Calculated properties

At the DFT (r2SCAN) level, an O atom (bonded to 2 Ga and 2 Zn; 3.06 Å from the defect) at interstitial H (charge -1; as a hydroxyl; nearest metals Zn at 2.3 Å, Zn at 2.4 Å, Ga at 2.7 Å, Zn at 2.7 Å and Ga at 2.7 Å) in amorphous In-Ga-Zn oxide (In:Ga:Zn = 2:2:1) (remark: such values missed their lab check; a learned potential made the glass; the structure isn't a minimum in HSE06; metals trap two of the electrons, and in HSE06 such forms are almost never as stable as charge +1) shows a quadrupole coupling C_Q of ¹⁷O of -3.24 MHz and a field-gradient asymmetry η of 0.66.
According to HSE06 on r²SCAN geometries, an O atom (bonded to 4 In; 3.62 Å from the defect) at an O vacancy holding two H (charge +2; as one H on metal and a hydroxyl; the missing O was bonded to 4 In; nearest metals In at 1.9 Å, In at 2.2 Å, In at 2.3 Å, In at 2.5 Å and In at 3.7 Å) in In2O3 in the amorphous phase (remark: such values missed their lab check; a learned potential made the glass) has a quadrupole coupling C_Q of ¹⁷O of 3.44 MHz.
At the LAK on r²SCAN geometries level, an O atom (bonded to 2 In and 1 Zn; to 2 In and 2 Zn without the defect; 2.81 Å from the defect) at an O vacancy (charge +2; the missing O was bonded to 1 In, 1 Ga and 2 Zn; nearest metals Zn at 2.4 Å, In at 2.4 Å, Zn at 2.6 Å, Ga at 2.8 Å and Ga at 3.6 Å) in amorphous phase of In-Ga-Zn-O with 1:1:2 cation stoichiometry (remark: such values missed their lab check; a learned potential made the glass; includes a lasting rearrangement of the glass) shows a quadrupole coupling C_Q of ¹⁷O of 4.33 MHz.
According to DFT (r2SCAN), an O atom (bonded to 1 In and 3 Zn; 3.38 Å from the defect) at an O vacancy (charge +2; the missing O was bonded to 3 In and 1 Zn; nearest metals In at 2.3 Å, Zn at 2.5 Å, In at 2.7 Å, In at 3.2 Å and In at 3.3 Å) in amorphous In-Zn-O with In:Zn = 1:2 (remark: such values missed their lab check; a learned potential made the glass) has a quadrupole coupling C_Q of ¹⁷O of -1.86 MHz and a field-gradient asymmetry η of 0.59.
According to LAK on r²SCAN geometries, an O atom (bonded to 2 In and 1 Zn; to 2 In and 2 Zn without the defect; 2.62 Å from the defect) at an O vacancy (charge +2; the missing O was bonded to 3 In and 1 Zn; nearest metals Zn at 1.7 Å, In at 2.2 Å, In at 2.3 Å, Ga at 3.1 Å and Ga at 3.3 Å) in InGaZnO4 in the amorphous phase (remark: such values missed their lab check; a learned potential made the glass; includes a lasting rearrangement of the glass; the sign means little, as η is near 1) has a quadrupole coupling C_Q of ¹⁷O of -4.04 MHz.
At the DFT (r2SCAN) level, an O atom (bonded to 3 In and 1 Ga; to 2 In and 1 Ga without the defect; 2.72 Å from the defect) at an O vacancy holding one H (charge +1; as H on metal; the missing O was bonded to 4 In; nearest metals In at 2.0 Å, In at 2.3 Å, In at 2.4 Å, In at 2.4 Å and In at 3.4 Å) in amorphous phase of In-Ga-Zn-O with 3:1:2 cation stoichiometry (remark: such values missed their lab check; a learned potential made the glass; the structure isn't a minimum in HSE06; includes a lasting rearrangement of the glass; the sign means little, as η is near 1) shows a quadrupole coupling C_Q of ¹⁷O of -2.38 MHz and a field-gradient asymmetry η of 0.94.
At the HSE06 on r²SCAN geometries level, an O atom (bonded to 1 In and 2 Ga; 3.62 Å from the defect) at interstitial H (charge -1; as a hydroxyl; nearest metals Ga at 2.4 Å, In at 2.4 Å, Ga at 2.4 Å, In at 2.7 Å and Ga at 2.7 Å) in amorphous In-Ga-O with In:Ga = 2:1 (remark: such values missed their lab check; a learned potential made the glass; the structure isn't a minimum in HSE06; metals trap two of the electrons, and in HSE06 such forms are almost never as stable as charge +1) shows a quadrupole coupling C_Q of ¹⁷O of 6.10 MHz.
According to HSE06 on r²SCAN geometries, an O atom (bonded to 1 In and 2 Ga; 2.48 Å from the defect) at an O vacancy holding one H (charge -1; as H on metal; the missing O was bonded to 1 In, 1 Ga and 1 Zn; nearest metals Ga at 1.7 Å, In at 2.1 Å, Zn at 2.5 Å, Ga at 2.9 Å and Ga at 3.1 Å) in amorphous In-Ga-Zn oxide (In:Ga:Zn = 1:2:1) (remark: such values missed their lab check; a learned potential made the glass; it may ionize in a larger cell; metals trap two of the electrons, and in HSE06 such forms are almost never as stable as charge +1) has a quadrupole coupling C_Q of ¹⁷O of 5.36 MHz.
According to r²SCAN with semicore states, an O atom (bonded to 3 In at 2.01 to 2.13 Å) in amorphous In-Ga-Zn oxide (In:Ga:Zn = 2:1:1) (defect-free, quenched sample 7) (remark: such values missed their lab check; a learned potential made the glass) has a quadrupole coupling C_Q of ¹⁷O of 4.77 MHz.
According to LAK on r²SCAN geometries, an O atom (bonded to 1 In and 2 Ga at 1.85 to 2.12 Å) in amorphous phase of In-Ga-Zn-O with 3:1:1 cation stoichiometry (sample 3, generated by quenching, no defect introduced) (remark: such values missed their lab check; a learned potential made the glass) has a quadrupole coupling C_Q of ¹⁷O of 4.74 MHz.
According to DFT (r2SCAN), an O atom (bonded to 1 In and 3 Zn; 1.97 Å from the defect) at interstitial H (charge -1; as a hydroxyl; nearest metals Ga at 2.3 Å, In at 2.4 Å, Zn at 2.7 Å, In at 2.7 Å and Zn at 2.8 Å) in amorphous phase of In-Ga-Zn-O with 2:1:2 cation stoichiometry (remark: such values missed their lab check; a learned potential made the glass; it may ionize in a larger cell; metals trap two of the electrons, and in HSE06 such forms are almost never as stable as charge +1) has a quadrupole coupling C_Q of ¹⁷O of 2.82 MHz and a field-gradient asymmetry η of 0.35.
At the DFT (r2SCAN) level, an O atom (bonded to 2 In and 2 Ga; 3.95 Å from the defect) at an O vacancy (charge +2; the missing O was bonded to 1 In and 2 Ga; nearest metals In at 2.1 Å, Ga at 2.2 Å, Ga at 2.3 Å, Ga at 2.7 Å and Ga at 3.2 Å) in amorphous In-Ga-O with In:Ga = 1:1 (remark: such values missed their lab check; a learned potential made the glass; includes a lasting rearrangement of the glass) shows a quadrupole coupling C_Q of ¹⁷O of -3.57 MHz and a field-gradient asymmetry η of 0.22.
According to r²SCAN with semicore states, an O atom (bonded to 2 Ga and 1 Zn at 1.83 to 1.90 Å) in amorphous phase of In-Ga-Zn-O with 1:4:1 cation stoichiometry (sample 1, generated by quenching, no defect introduced) (remark: such values missed their lab check; a learned potential made the glass; the sign means little, as η is near 1) has a quadrupole coupling C_Q of ¹⁷O of -4.86 MHz.
At the HSE06 on r²SCAN geometries level, an O atom (bonded to 1 In and 3 Zn; 3.26 Å from the defect) at an O vacancy holding one H (charge -1; as H on metal; the missing O was bonded to 1 In and 3 Zn; nearest metals Zn at 1.5 Å, Zn at 1.8 Å, In at 2.0 Å, Zn at 2.5 Å and Zn at 3.1 Å) in amorphous In-Zn-O with In:Zn = 1:3 (remark: such values missed their lab check; a learned potential made the glass; it may ionize in a larger cell; metals trap two of the electrons, and in HSE06 such forms are almost never as stable as charge +1; the sign means little, as η is near 1) shows a quadrupole coupling C_Q of ¹⁷O of 3.25 MHz.
According to HSE06 on r²SCAN geometries, an O atom (bonded to 2 In and 1 Ga; 2.74 Å from the defect) at an O vacancy holding one H (charge +1; as H on metal; the missing O was bonded to 3 Ga; nearest metals Ga at 1.8 Å, Ga at 1.8 Å, Ga at 2.2 Å, Ga at 3.5 Å and Ga at 3.9 Å) in amorphous In-Ga-O with In:Ga = 1:5 (remark: such values missed their lab check; a learned potential made the glass) has a quadrupole coupling C_Q of ¹⁷O of 5.97 MHz.
At the HSE06 on r²SCAN geometries level, an O atom (bonded to 3 In and 1 Zn; 2.88 Å from the defect) at an O vacancy holding one H (charge -1; as H on metal; the missing O was bonded to 3 In; nearest metals Ga at 1.6 Å, In at 2.1 Å, In at 2.1 Å, In at 2.2 Å and In at 3.9 Å) in amorphous phase of In-Ga-Zn-O with 10:1:1 cation stoichiometry (remark: such values missed their lab check; a learned potential made the glass; it may ionize in a larger cell; metals trap two of the electrons, and in HSE06 such forms are almost never as stable as charge +1) shows a quadrupole coupling C_Q of ¹⁷O of 2.89 MHz.